Calculated properties

1. tetragonal barium tin titanium oxide Ba2SnTiO6 (P4/mmm, #123), uniaxially strained by +3% along [100]: GW (G₀W₀@PBE) calculated lowest direct band-gap energy E_dir 2.943 eV